Computed values

formula, symmetry, case, functional, result
BaZnAl3, #107, "substitutional Ge on the Al site (Ge_Al) (5-fold site), 1 of 15 replaced", PBEsol, substitutional energy -0.61 eV
HfZrAuAg(110) surface, #99, d_slab = 4.9 Å, HSEsol, workfunction 4.19 eV